Within GGA-PBEsol, 6H-ZnS (P63mc) (started as P63mc (form 2)) is found to have an energy relative to the P63mc (form 1) phase of -0.10 meV per atom.

Within PBE0@PBE, ZrNBr (#59) is found to have a computed smallest valence-to-conduction band gap at the same k-point of 3.760 eV.

MoWS2Se2 (#187) was studied in PBE+D3(BJ), where its unit-cell edge length a equals 3.211 Å, its unit-cell parameter c equals 12.46 Å, its density equals 7.491 g/cm^3 and its mean nearest-neighbour (NN) spacing equals 2.468 Å.

SnHfSr2O6 (#87) was studied in PW91, where its computed smallest valence-to-conduction band gap at the same k-point equals 3.635 eV.

Ir2B3 (C2/m) (-1.5% uniaxial strain along [001]) was studied in PET-OMAD-S (machine-learned potential), where its atomic volume equals 10 Å³ per atom.

Within GGA-PBE, LaYO3 (P3m1) is found to have an E_f of -3.4 eV/atom.

NiW (P4/mmm) (+2.4% shear strain between [100] and [001]) was studied in GGA-PBEsol, where its density of states within about 0.2 eV of the Fermi energy equals 0.918 states/eV per atom, its energy relative to the unstrained structure equals 3.961 meV per atom and its shearing stress equals 4.067 GPa.

In2PAs (#160) (+3% axial strain in the [11-20] direction) was studied in GGA-PBEsol, where its unit-cell parameter c equals 41.24 Å, its density equals 5.135 g/cm^3, its mean nearest-neighbour (NN) spacing equals 2.578 Å, its d_min(In–first shell) equals 2.550 Å, its longest In–X distance (X = first-shell neighbor) equals 2.636 Å and its average transverse strain equals -0.860 %.